Q: What does LDA give for WSiGeO6 in P2?
A: The ⟨d⟩ from the W site to its 4 NNs is 1.856 Å.

Q: What does PBE give for WTiBi2O8 in C2?
A: The ⟨d⟩ from the W site to its 4 NNs is 1.868 Å.

Q: What does PBE give for WGeO4 in P4/mmm (remark: doubtful)?
A: The ⟨d⟩ from the W site to its 4 NNs is 2.102 Å.